With GGA-PBEsol, we obtain for Pt on the Co site (PtCo) in CoRuCaSi₂ in No. 119 (sublattice concentration 1/5) a N(E) within ~0.4 eV of EF of 0.477 states/eV per atom.

With r²SCAN, we obtain for AlIrFe₆ in No. 12 a N(E) within ~0.4 eV of EF of 0.502 states/eV per atom, a degree of spin polarisation around EF of -27.10 % and a maximum site-projected spin moment of 3.017 Bohr magnetons.

With HSE, we obtain for ordered Ba₂.₅Sr₂.₅Mg in No. 12 a N(E) within ~0.4 eV of EF of 1.159 states/eV per atom.

Calculations on Cl on the S site (ClS) (site 2 of 3) in ReMo₃S₆Te₂ in No. 25 (8.33% Cl-doped) with SG4 yield a N(E) within ~0.4 eV of EF of 0.236 states/eV per atom.

Calculations on AuPdZr₂ in No. 123 with r2SCAN+SOC yield a N(E) within ~0.4 eV of EF of 0.965 states/eV per atom.

Calculations on Ti₅O₂ in No. 15 with SOGGA yield a N(E) within ~0.4 eV of EF of 0.670 states/eV per atom.

Calculations on Sn on the Cr site (SnCr) (next to 4 Cr and 4 Ti) in MnCr₂Ti in No. 216 (sublattice concentration 1/16) with HSE yield a N(E) within ~0.4 eV of EF of 0.519 states/eV per atom.

With DFT-LDA, we obtain for Y8CSe3S4 in R-3m a N(E) within ~0.4 eV of EF of 0.355 states/eV per atom.

Calculations on a neutral native Ba interstitial (Baᵢ) in SnGa₅Ba₅ in No. 187 (33-site supercell) with GGA-PBEsol yield a N(E) within ~0.4 eV of EF of 0.403 states/eV per atom.

Calculations on Sn on the As site (SnAs) in Pb₂AsI in No. 160 (sublattice concentration 1/7) with HSE yield a N(E) within ~0.4 eV of EF of 0.104 states/eV per atom.

With HSE, we obtain for RhLa₆P₂S₃ in No. 12 a N(E) within ~0.4 eV of EF of 0.395 states/eV per atom.

Calculations on a neutral Ru vacancy (site 1 of 4) in Ti3Ru8Al5 in I4mm (32-atom cell) with r2SCAN+rVV10 yield a N(E) within ~0.4 eV of EF of 0.595 states/eV per atom.